crystal & symmetry & system & method & result \\
\hline
half-Heusler TaFeSb & F-43m & +2.4% biaxial strain in (111), no Poisson relaxation & PBEsol & E_strained − E_unstrained 24.82 meV atom⁻¹; average in-plane stress (tensile positive) 9.302 GPa \\
W2MoS6 & Cm & +1.2% biaxial strain in the (001) plane & PET-OMat-S+D3(BJ) (machine-learned potential) & E_strained − E_unstrained 2.139 meV atom⁻¹; average in-plane stress (tensile positive) 1.571 GPa \\
Ga3AlN4 & P3m1 & -1.2% biaxial strain parallel to (0001) & PET-MAD-S 1.6 (machine-learned potential) & E_strained − E_unstrained 4.484 meV atom⁻¹; average in-plane stress (tensile positive) -5.471 GPa \\
stannite-type Cu2CdSnTe4 & - & uniaxial strain ∥ [100]: +1.5% & LDA & E_strained − E_unstrained 0.679 meV atom⁻¹; uniaxial stress (+ tensile, − compressive) 0.556 GPa \\
Cs2Rb2BeAsP & R3m & +0.75% biaxial strain parallel to (0001) & r2SCAN & E_strained − E_unstrained 0.451 meV atom⁻¹; average in-plane stress (tensile positive) 0.239 GPa \\
hexagonal PtSn & - & +0.75% biaxial strain parallel to (0001) & PET-OMat-S (machine-learned potential) & E_strained − E_unstrained 1.674 meV atom⁻¹; average in-plane stress (tensile positive) 1.644 GPa \\
GaAl2N2P & Cm & +2.4% biaxial strain in the (100) plane & MS0 & E_strained − E_unstrained 13.83 meV atom⁻¹; average in-plane stress (tensile positive) 6.792 GPa \\
cubic perovskite RbMgCl3 & - & -1% biaxial strain parallel to (110) & WC & E_strained − E_unstrained 1.056 meV atom⁻¹; average in-plane stress (tensile positive) -0.701 GPa \\
InGa3P3Sb & P3m1 & -0.8% biaxial strain in the (11-20) plane & r2SCAN+D3(BJ)-ATM+SOC & E_strained − E_unstrained 1.432 meV atom⁻¹; average in-plane stress (tensile positive) -1.230 GPa \\
Cs2KCo3Se6 & C2/m & +1.2% biaxial strain parallel to (100) & MACE-MPA-0 (machine-learned potential) & E_strained − E_unstrained 1.274 meV atom⁻¹; average in-plane stress (tensile positive) 0.718 GPa \\
MgSeO4 & I-4 & -1.5% biaxial strain parallel to (001) & MS0 & E_strained − E_unstrained 0.698 meV atom⁻¹; average in-plane stress (tensile positive) -0.221 GPa \\
wurtzite BP & - & -1% biaxial strain parallel to (0001) & PET-OMAD-S (machine-learned potential) & E_strained − E_unstrained 3.160 meV atom⁻¹; average in-plane stress (tensile positive) -4.426 GPa \\